Simulation summary

Mn3Ge (P63/mmc)
functional: LDA
remark: doubtful
mean density of states in a window of roughly ±0.2 eV centred on E_F: 1.317 states/eV per atom
spin polarisation near the Fermi level: 48.75 %